Computed values

low-cristobalite SiO2(101) (single-silanol coverage: 4.9 nm⁻²), band of the O-H stretch of hydrogen-bonded OH bonded to Hf and Si (one mode per cell) at the reacting site after the step O-HfI3* + H → O-HfI2* + HI (earlier: HfI4 binds at O-H and loses I as HI), 1.6 nm² cell | r2SCAN+rVV10 (remark: the product may have lower forms) | mean length of the bonds involved in the stretch 0.977 Å | bond-parallel Cartesian force constant k∥ between the two bonded atoms 43.1 eV/Å² | hydrogen-bonded H···O separation 2.15 Å